First-principles data

Calculations on ordered Mg0.5Zn0.5Te [P63mc] with GLLB-SC yield an effective mass of electrons of 0.14 m_e. With PBEsol, we obtain for GeC [R-3m] (+3% axial strain along [1-100] at fixed cross-section) an effective mass of electrons of 0.28 m_e. Calculations on HfSiC2 [P3m1] (+2% uniaxial strain parallel to [1-100]) with rSCAN yield an effective mass of electrons of 0.35 m_e. With optB88-vdW, we obtain for cubic BAs (ε_biax = +0.8% in the (111) plane) an effective mass of electrons of 0.31 m_e.